Computed values

| crystal | space group | system | functional | remark | result | measured |
|---|---|---|---|---|---|---|
| hcp Pb | P63/mmc | (10-10) surface, 17.9 Å film | LDA | - | work function 3.77 eV | Pb (Fm-3m): work function = 4 eV (value at 0 K) |
| GaBSb₂ | R3m | (11-20) face, 8.0 Å thick | PBEsol | - | surface energy 0.53 J/m² | - |
| HfSSe | P2₁/m | ultrathin sheet, number of layers: 1 | r2SCAN+D3(BJ) | - | ionization energy 6.18 eV | - |
| AgP₂ | P2₁/c | (001) face, 7.1 Å thick | PBE | - | ionization energy 5.12 eV | - |
| dhcp Al | P6₃/mmc | (10-10) face, 7.4 Å thick | PBE | - | work function 4.11 eV | Al (Fm-3m): work function = 4.25 eV |
| IrNiGe₂ | Pmn2₁ | (100) face, 7.3 Å thick | PBEsol | - | work function 4.74 eV | - |
| HfWN₂ | Pmm2 | - | optB88-vdW | - | density of states within about 0.4 eV of the Fermi level 0.069 states/eV per atom | - |
| GaS | - | neutral V_Ga center in a sheet, Ga-rich limit, 36-atom supercell | PBE | - | formation energy 3.46 eV | - |
| Pb2SSe | R-3m | neutral Se interstitial, 28-atom cell, from the pure elements | PBE | doubtful | formation energy 1.53 eV | - |
| Ba2ZrNbO6 | P4/mmm | neutral Ba vacancy, 30-atom cell, from the pure elements | MACE-MPA-0 (machine-learned potential) | - | formation energy 2.39 eV | - |
| cubic K3Sb | Fm-3m | (110) surface, 11.9 Å film | PBE | doubtful: it includes the strain energy of another functional's geometry | surface energy 0.21 J/m² | - |
| BaSnPCl | R3m | ultrathin sheet, 2-layer-thick film | LAK | - | computed smallest direct gap 0.195 eV | - |
| CoNiTi2O6 | R3 | - | HSE06 | not the ground state | largest spin moment on one atom 2.559 μB | - |
| ilmenite-type ZnTiO3 | R-3 | (0001) surface, 18.4 Å film | LDA | - | electron affinity 3.52 eV | - |
| cubic BAs | - | (110) face, 8.4 Å thick | r2SCAN | - | ionization energy 5.41 eV | - |
| FeCoNi₂ | P4mm | - | PET-OMat-S (machine-learned potential) | without LO-TO splitting | highest zone-center phonon 279 cm⁻¹ | - |
| Sc2InN3 | P-3m1 | (10-10) surface, 11.2 Å film | PBEsol | - | electron affinity 3.40 eV | - |
| Al₂Si₂O₇ | C2/c | (001) face, 13.2 Å thick | HSE06@PBE | - | ionization energy 8.25 eV | - |
| CdBrI | P3m1 | ultrathin sheet, 2-layer-thick film | PBE+D3 | doubtful | electron affinity 4.34 eV | - |
| MoSeTe | R3m | ultrathin sheet, 2-layer-thick film | rVV10 | doubtful | electron affinity 4.82 eV | - |
| Hf₄ZnSn | C2/m | (010) face, 7.3 Å thick | PBE | - | density of states within about 0.2 eV of the Fermi level 0.903 states/eV per atom | - |
| HfTiN | Cmmm | - | MACE-MPA-0 (machine-learned potential) | - | volume 14.0 Å³ per atom | - |
| InGaAl₂O₆ | Cm | P_O center (next to 2 Al, 1 Ga and 1 In), on 1 of 18 sublattice sites | PBEsol | - | net spin moment of the cell 1 μB; largest spin moment on one atom 0.278 μB | - |
| Cr2O3 | R-3c | neutral H interstitial, 40-atom cell | PBEsol | - | net spin moment of the cell 1 μB; largest spin moment on one atom 2.418 μB | - |
| InGaTe5 | I-4 | (100) surface, 15.9 Å film | PBE | - | ionization energy 4.84 eV | - |
| diamond cubic Si | - | (110) face, slab thickness 15.5 Å, H-passivated | PBE | - | distance between the film's outermost nuclei other than H 13.50 Å; shortest distance between two atoms other than H 2.356 Å | - |
| GeSiO4 | P21 | (100) surface, 13.2 Å film | HSE06@PBE | - | ionization energy 8.13 eV | - |
| Pd₂Ni₃ | C2/m | - | MACE-MPA-0 (machine-learned potential) | without LO-TO splitting | highest zone-center phonon 236 cm⁻¹ | - |
| Hf₂CH | R-3m | (10-10) face, 5.7 Å thick | PBEsol | - | distance between the film's outermost nuclei 4.481 Å; shortest distance between two atoms 2.067 Å | - |
| BaSrHf₂O₆ | I-42m | (100) face, 5.8 Å thick | PBEsol | - | mean distance to the nearest neighbour 2.096 Å; distance between the film's outermost nuclei 4.700 Å; shortest distance between two atoms 1.920 Å | - |
| Na2MoO4 | Fd-3m | - | PBEsol | - | mean electronic relative permittivity 2.935; long-wavelength refractive index (mean over directions) 1.713; birefringence (extraordinary less ordinary index) 0.000 | refractive index = 1.714 |
| IrPtSi₂ | Pmn2₁ | Ru_Ir center, 25% Ru doping | AM05 | doubtful: the average over energy may be far from the value at the Fermi level itself, and can even change the other way | density of states within about 0.4 eV of the Fermi level 0.187 states/eV per atom | - |